DFT results

orthorhombic Ti6SnN3 (titanium tin nitride) (space group Cmcm), compare: mixture; LDA against the same mixture relaxed again; formation energy with respect to competing phases (LDA) 34 meV/atom